Y4Fe2O9 (space group P21/c), (11-1) surface by r2SCAN meta-GGA -> ionization energy 5.22 eV
rhombohedral LiLa2AsO6 (0001) (space group R-3) by r2SCAN meta-GGA -> ionization energy 4.89 eV
monoclinic PaZr4Ti2MoSe16 (001) (space group C2/m) by r2SCAN+rVV10 -> ionization energy 5.88 eV
orthorhombic TlBiO3 (010) (space group Pca21) by r2SCAN+rVV10 -> ionization energy 4.92 eV
beta-indium sulphide (001) by r2SCAN+rVV10 -> ionization energy 6.15 eV
α-molybdic oxide (101) (space group Pnma) by r2SCAN+U -> ionization energy 9.13 eV; vs experiment: MoO3 (Pnma): ionisation energy = 9.5 eV
monoclinic Ba2YF7 (11-1) (space group C2/c) by r2SCAN meta-GGA -> ionization energy 7.50 eV
corundum-type rhodium sesquioxide (01-12) by r2SCAN+rVV10 -> ionization energy 5.03 eV
BaPrAlTiO6 (space group P4mm), (110) surface by r2SCAN meta-GGA (remark: 4f levels left out) -> ionization energy 5.88 eV
monoclinic InSiO2(AsO4) (space group C2), (100)-oriented surface by r2SCAN meta-GGA -> ionization energy 8.44 eV
trigonal ruthenium(II) bromide (0001) (space group P-3m1) by r2SCAN+rVV10 -> ionization energy 5.02 eV
hexagonal CuBe4AlO6 (11-20) (space group P63/mmc) by GGA-PBEsol -> ionization energy 4.58 eV
tetragonal Bi2ZnO4 (001) (space group P4/ncc) by r2SCAN meta-GGA -> ionization energy 5.02 eV
BaSO4 (space group I41/amd), (001) surface by r2SCAN meta-GGA -> ionization energy 6.48 eV
orthorhombic Cs2Zn3Se4 (001) (space group Ibam) by r2SCAN+rVV10 -> ionization energy 2.65 eV
Y2BiInS6 (space group Ibca), (111) surface by r2SCAN meta-GGA -> ionization energy 6.05 eV
wurtzite-derived cadmium germanium nitride (100) by r2SCAN meta-GGA -> ionization energy 5.35 eV
orthorhombic Zr3O3N2 (110) (space group Cmc21) by r2SCAN meta-GGA -> ionization energy 5.48 eV
zinc-blende boron phosphide (110) (space group F-43m) by r2SCAN+rVV10 -> ionization energy 5.71 eV
tetragonal Sr5O2(AsO4)2 (100) (space group P4212) by r2SCAN meta-GGA -> ionization energy 4.06 eV
BaSrSiO4 (space group Pnma), (100) surface by r2SCAN meta-GGA -> ionization energy 3.91 eV
indium beta-alumina (InAl11O17), (0001)-oriented surface by r2SCAN meta-GGA -> ionization energy 5.87 eV
anti-Ruddlesden–Popper Ca4As2O (001) (space group I4/mmm) by r2SCAN meta-GGA -> ionization energy 3.56 eV
rhombohedral BiIn(BO3)2 (10-14) (space group R-3) by r2SCAN meta-GGA -> ionization energy 6.56 eV
CuBeGaSeS2 (space group Cc), (010) surface by r2SCAN+rVV10 -> ionization energy 5.34 eV
monoclinic PbNbO3F (100) (space group P21/c) by r2SCAN+rVV10 -> ionization energy 7.39 eV
Cd6Si2As5I5 (space group C2), (001) surface by r2SCAN+rVV10 -> ionization energy 6.35 eV
CsZr2N3 (space group I4/mmm), (103) surface by r2SCAN meta-GGA -> ionization energy 2.48 eV
monoclinic PtTa7Nb7WO40 (010) (space group Cm) by r2SCAN meta-GGA -> ionization energy 7.58 eV
trigonal cadmium(II) chloride (0001) (space group P-3m1) by r2SCAN+rVV10 -> ionization energy 8.34 eV
hexagonal MgZn2O3 (10-10) (space group P63mc) by r2SCAN meta-GGA -> ionization energy 5.51 eV
Cs2Sc4O7 (space group P21/c), (010) surface by r2SCAN+rVV10 -> ionization energy 2.76 eV